| compound | symmetry | system | theory | result |
|---|---|---|---|---|
| Al₈Cr₄Tb(101) | I4/mmm, No. 139 | half a plane of Al termination above Al and Cr₂Al₂ and, on the other side, half a plane of Al termination above TbCr₂Al₂ | DFT-r2SCAN | average surface energy 1.63 J/m²; directionally averaged mean tensile surface stress f 0.2 N/m |
| Ir₂CaSr₃O₉(100) | P2₁/c, No. 14 | O termination above Sr, O, O, Ir, O and SrO and, on the other side, Ca termination above O and Sr | DFT-r2SCAN | average surface energy 1.39 J/m²; directionally averaged mean tensile surface stress f 0.6 N/m |
| Sc4Co7Ge6 | Im-3m | (110) surface, ending in Sc2CoGe2 over 2 Co and, on the other side, ending in 2 Co over 2 Ge | DFT-r2SCAN | average surface energy 1.86 J/m²; directionally averaged mean tensile surface stress f 0.9 N/m |
| ω-hafnium(0001) | - | Hf termination above 2 Hf and, on the other side, 2 Hf termination above Hf | DFT-r2SCAN | average surface energy 2.21 J/m²; directionally averaged mean tensile surface stress f 1.5 N/m |
| SnPbTe₂(101̄4) | R3m, No. 160 | Sn termination above Te and, on the other side, Pb termination above Te | r²SCAN+rVV10 | average surface energy 0.41 J/m²; directionally averaged mean tensile surface stress f 0.5 N/m |
| Sn₂NiBaGe(101) | I4mm, No. 107 | half a plane of Ba termination above Sn and Ni and, on the other side, half a plane of Ba termination above Sn and Ge | DFT-r2SCAN | average surface energy 0.75 J/m²; directionally averaged mean tensile surface stress f 1.7 N/m |
| Nb₆Sr₇O₂₁(011̄2) | R3̄, No. 148 | half a plane of O termination above SrO | DFT-r2SCAN | average surface energy 1.27 J/m²; directionally averaged mean tensile surface stress f 0.3 N/m |
| 1:2 ordered perovskite barium zinc tantalate(101̄0) | - | half a plane of BaZnO termination above 2 O | DFT-r2SCAN | average surface energy 1.09 J/m²; filled surface-state position with respect to the VB maximum 0.20 eV; directionally averaged mean tensile surface stress f 0.1 N/m |
| In₈CoCe₂(001) | P4/mmm, No. 123 | CeIn termination above 2 In and, on the other side, 2 In termination above CeIn | DFT-r2SCAN | average surface energy 0.92 J/m²; directionally averaged mean tensile surface stress f 1.2 N/m |
| Sn₃CaBa(100) | Cmce, No. 64 | half a plane of Sn termination above 2 Ca and, on the other side, half a plane of Sn termination above Ba₂Sn₄ | DFT-r2SCAN | average surface energy 0.68 J/m²; directionally averaged mean tensile surface stress f 0.7 N/m |
| TbNi4Au | F-43m | (100) surface, ending in 2 Ni over Tb and, on the other side, ending in Au over 2 Ni | DFT-r2SCAN | average surface energy 2.01 J/m²; directionally averaged mean tensile surface stress f 1.1 N/m |
| Sc4GeTe3 | I4/mmm | (101) surface, ending in Te over Sc and, on the other side, ending in ScTe over Te | DFT-r2SCAN | average surface energy 0.63 J/m²; directionally averaged mean tensile surface stress f 1.2 N/m |
| RhZnSr₃O₆(101̄1) | R3̄c, No. 167 | Sr termination above O and, on the other side, O termination above SrZn | DFT-r2SCAN | average surface energy 1.19 J/m²; directionally averaged mean tensile surface stress f 0.5 N/m |
| Ga₄ZnAs₄S(011̄20) | R3m, No. 160 | Ga4ZnAs4S termination above Ga4ZnAs4S | DFT-r2SCAN | average surface energy 0.67 J/m²; directionally averaged mean tensile surface stress f 0.6 N/m |
| Ba3Er2Cu2PtO10 | C2/m | (001) surface, ending in half a plane of O over Cu, ErO2, Ba, ErO2, Cu, 2 O and O and, on the other side, ending in half a plane of O over BaO | DFT-r2SCAN | average surface energy 1.09 J/m²; filled surface-state position with respect to the VB maximum 0.46 eV; unoccupied surface-state position below the conduction band edge 0.55 eV; directionally averaged mean tensile surface stress f 0.1 N/m |
| Al4Sb3As | P-43m | (210) surface, ending in half a plane of Al over 2 Sb and, on the other side, ending in half a plane of Al over Al and SbAs | r²SCAN+rVV10 | average surface energy 1.05 J/m²; directionally averaged mean tensile surface stress f 1.6 N/m |